DFT results

RPBE//rev-vdW-DF2 run on reaction Si2H6* → 2 SiH3* on Co/Si-terminated CoSi(100) precovered with 1.9 (EtCp) per nm², simulation cell of 1.56 nm² in the surface plane (remark: the barrier may be too high, as the path starts above the reactants' lowest state; a lower path, on which other bonds change too, may exist) finished: reverse activation barrier from the separately adsorbed products = 1.12 eV, energy of the transition state relative to the gas-phase reactant = -0.19 eV